## 1T-NiTe2 in P-3m1, +1.5% biaxial strain in the (10-10) plane
r²SCAN+rVV10 results
density of states within about 0.2 eV of the Fermi level: 0.515 states/eV per atom
mean Fermi velocity: 6.065 10⁵ m/s

## NiAs-type MoN, +1.5% equibiaxial strain in (0001)
vdW-DF-cx results
density of states within about 0.2 eV of the Fermi level: 0.496 states/eV per atom
mean Fermi velocity: 6.662 10⁵ m/s

## ScHf2Nb in Pmm2, -0.75% biaxial strain in the (001) plane
optB88-vdW results
density of states within about 0.2 eV of the Fermi level: 0.960 states/eV per atom
mean Fermi velocity: 2.887 10⁵ m/s

## Be$_3$TlPBi$_2$ in P$\bar{6}$m2
LAK results
density of states within about 0.2 eV of the Fermi level: 0.346 states/eV per atom